## K3Rb2AuO2Te [P-4m2]
MACE-MPA-0 (machine-learned potential) results
Hill-averaged shear modulus G<sub>H</sub>: 11.87 GPa
Young's modulus (Voigt–Reuss–Hill average): 30.53 GPa
maximum zone-centre phonon frequency ω<sub>max</sub> of the modelled cell: 537.2 1/cm
E<sub>mix</sub> (ref. K<sub>5</sub>AuO<sub>2</sub>Te and Rb<sub>5</sub>AuO<sub>2</sub>Te, both P4/mmm): 7.278 meV/atom
VRH Poisson's ratio: 0.285
v<sub>L</sub> (polycrystal): 3.276 km s⁻¹